compound; symmetry; system; method; result
rutile TaO2; -; -; r²SCAN; heat of formation -2.80 eV per atom
HfGeO4; Cmmm; -; GGA-PBE; "harmonic mean of the directional hole effective masses 1.734 m₀; isotropic shear modulus μ (Hill approximation) 110.2 GPa; Young's modulus (Voigt–Reuss–Hill average) 281.0 GPa; Hill-averaged Poisson ratio 0.274; v_L (polycrystal) 6.768 km/s; S-wave velocity of the polycrystalline material 3.773 km/s"
V2Al5; P4/mbm, tetragonal; [100] axis strained uniaxially by -0.5%; DFT-LDA; electronic density of states near the Fermi level (within about 0.4 eV) 0.601 states/eV per atom
SnGeSi14; P-4m2; -; PET-OMat-S (machine-learned potential); "isotropic shear modulus μ (Hill approximation) 55.14 GPa; Young's modulus (Voigt–Reuss–Hill average) 134.6 GPa; elastic constant C11 160.4 GPa; elastic constant C12 26.92 GPa; elastic constant C13 52.65 GPa; elastic constant C33 135.3 GPa"